Compound	Symmetry	Method	m_e* [m_e]
monoclinic NaTlHgS2	C2/m, #12	r²SCAN+rVV10	0.34
monoclinic C8H8Br2O6	P2_1/c, #14	r²SCAN+rVV10	3.70
monoclinic Sr2PtHfO6	P2_1/c, #14	r2SCAN	0.58
orthorhombic KAuUSe3	Cmcm, #63	r²SCAN+rVV10	3.00
Ac2NiNpO8	P-1	r²SCAN+U	24.00
monoclinic CsErP2O7	P2_1/c, #14	r2SCAN	0.51
LiAgMn2Cl6	R3	r²SCAN+U	0.48
monoclinic RaW(PO4)2	C2/m, #12	r²SCAN+U	11.00